DFT results

Q: What does r2SCAN+SOC give for a neutral vacant La site in La2Pd4ZnAl3 (space group C222) (30-atom cell)?
A: The density of states within about 0.4 eV of the Fermi level is 0.605 states/eV per atom.

Q: What does rVV10 give for AuClF (space group C2/c)?
A: The density of states within about 0.4 eV of the Fermi level is 0.449 states/eV per atom and the energy of mixing from AuF2 and AuCl2 in the Cmce structure is -3.575 meV/atom.

Task: estimate the r2SCAN+rVV10 result for CeCoSi (space group P4/nmm).
Answer: density of states within about 0.4 eV of the Fermi level 1.714 states/eV per atom, spin polarisation near the Fermi level 3.51 % and largest spin moment on one atom 0.797 μB

Task: estimate the DFT (PBEsol) result for Pt on the Pd site in L21 TiPd2In (1 in 16).
Answer: density of states within about 0.4 eV of the Fermi level 0.756 states/eV per atom

Q: What does r2SCAN+D3(BJ)-ATM give for F substituting for O (site 3 of 3) in Sc6O5 (space group C2/m) (1 in 15)?
A: The density of states within about 0.4 eV of the Fermi level is 0.479 states/eV per atom.

Q: What does AM05 give for As on the Te site (site 4 of 4) in a sheet of ordered Zr0.5Ti0.5SeTe (1 in 12)?
A: The density of states within about 0.4 eV of the Fermi level is 0.302 states/eV per atom.

Q: What does rev-vdW-DF2 give for ordered Sb2AsTe0.5S1.5 (space group Cm)?
A: The density of states within about 0.4 eV of the Fermi level is 0.075 states/eV per atom and the energy of mixing from Sb2AsS2 and Sb2AsTe2 in the C2/m structure is 6.353 meV/atom.

Q: What does HSE12s give for Zn on the Co site in D019 MoCo3 (1 in 18)?
A: The density of states within about 0.4 eV of the Fermi level is 0.409 states/eV per atom, the spin polarisation near the Fermi level is -0.03 %, the net spin moment of the cell is 36.28 μB and the largest spin moment on one atom is 2.302 μB.

Q: What does DFT (PBEsol) give for S on the Se site (site 1 of 2) in Sc3SbSe2 (space group C2/c) (1 in 12)?
A: The density of states within about 0.4 eV of the Fermi level is 0.499 states/eV per atom.

Task: estimate the r2SCAN+SOC result for neutral interstitial H in PdZn8 (space group I4/mmm) (27-atom cell).
Answer: density of states within about 0.4 eV of the Fermi level 0.248 states/eV per atom

Task: estimate the r2SCAN+SOC result for a neutral Bi-on-In antisite (site 1 of 3) in In4Bi3 (space group R-3) (28-atom cell).
Answer: density of states within about 0.4 eV of the Fermi level 0.477 states/eV per atom

Task: estimate the r2SCAN-L result for Rh on the Ir site in Ir4Cu3O12 (space group Im-3) (1 in 8).
Answer: density of states within about 0.4 eV of the Fermi level 0.747 states/eV per atom and largest spin moment on one atom 0.021 μB